| crystal | case | functional | remark | result |
|---|---|---|---|---|
| pristine Cu(111) | reaction HfCpCl3 → HfCl3* + C5H5* (HfCpCl3 = trichloro(cyclopentadienyl)hafnium) at a full inhibitor layer of acetylacetone (enol) (bound by Hacac → C5H7O2* + ½ H2; 2.7 per nm²), 1.48 nm² cell, gas at 10 Pa | transition-state theory on r2SCAN+rVV10 | not checked against measurements; from a constrained structure, not a true saddle; includes a rearrangement of the surface; the inhibitors move aside, over an unknown barrier; with estimated vibrations | log10 k$_r$ (reverse reaction, k$_r$ in s⁻¹) at 250 °C -1.3 |
| gaseous LaMe | name: methyllanthanum | binary-encounter-Bethe (BEB) theory on Hartree-Fock orbitals with an ωB97M-V threshold | not checked against measurements; its ionization threshold is unsure; Hartree-Fock's electronic state may differ from DFT's | Maxwellian electron-impact ionization rate coefficient at T$_e$ = 2 eV 5.9e-15 m³/s; Maxwellian electron-impact ionization rate coefficient at T$_e$ = 3 eV 2e-14 m³/s; Maxwellian electron-impact ionization rate coefficient at T$_e$ = 5 eV 5.7e-14 m³/s; Maxwellian electron-impact ionization rate coefficient at T$_e$ = 10 eV 1.5e-13 m³/s |
| one K atom on free-standing pristine hexagonal bilayer SiO2 | - | RPBE on r2SCAN+rVV10 geometries | not checked against measurements | cross-layer diffusion barrier starting at the landing site 1.58 eV |
| Sb(OH)$_3$ + NH$_2$OH = Sb(NH$_2$OH)(OH)$_3$ (aqueous) | ligand, in any protonation state: hydroxylamine | ωB97M-V/SMD//B3LYP-D4 with 12 explicit outer waters | not checked against measurements, and ωB97M-V/SMD's mean absolute error on binding constants is 1.8 log units | log K value for the reaction at 25 °C 1.7; ΔG° of reaction at 25 °C -9.7 kJ/mol |
| non-crystalline In–Ga–Zn oxide with [In]:[Ga]:[Zn] = 3:1:2 | In atom (with a share of the trapped electrons; neighbours O at 2.10, 2.12, 2.13 and 2.42 Å; nearest metal In at 2.67 Å; 2.7 Å from the defect) at interstitial H (charge -1; as a hydroxyl; nearest metals Zn at 2.5 Å, Ga at 2.6 Å, Zn at 2.6 Å, Zn at 2.6 Å and In at 2.7 Å) | HSE06 on r2SCAN geometries | such values missed their lab check, which had only other elements; a learned potential made the glass; it may ionize in a larger cell; metals trap two of the electrons, and in HSE06 such forms are almost never as stable as charge +1; includes a lasting rearrangement of the glass | ¹¹⁵In nuclear quadrupole coupling constant (C_Q) 305 MHz; electric-field-gradient (EFG) asymmetry η 0.77 |
| wurtzite ZnO with S on 2.08% of the anion sites | stress-free, Zn48O47S cell | r2SCAN+rVV10 | not checked against measurements | k_t² 8.3 % |
| NiSi$_2$ | densely packed, square-faceted A step on the (111) facet, fluorite structure, unreconstructed, terrace ending in a whole Si-Ni-Si layer, one layer high, from the vicinal (223) surface with terraces 15.4 Å wide, second lowest-energy edge termination in PBEsol at midway chemical potentials, whose least coordinated atom is Si with 5 neighbours, with 1 more Si atom per period than the crystal and its terraces would have | DFT (PBEsol) | rough, as it depends on the slab's thickness; such dipoles came out smaller than the few measured ones | step dipole moment per repeat unit (positive when it reduces the work function) -0.119 D |
| non-crystalline In–Ga–Zn oxide with [In]:[Ga]:[Zn] = 2:1:2 | Ga atom (bonded to 4 O; 3.94 Å from the defect) at an O vacancy (charge 0; the missing O was bonded to 2 In and 2 Zn; nearest metals Zn at 1.6 Å, Zn at 1.7 Å, In at 1.9 Å, In at 2.6 Å and Ga at 3.4 Å) | DFT (r2SCAN) | not checked against measurements; a learned potential made the glass; with the core hole its sign may differ | ΔE$_B$(Ga 1s, initial state) with respect to the pristine-film Ga average -0.14 eV; initial-state Ga 1s core-level binding energy shift relative to the same atom in the defect-free structure -0.06 eV |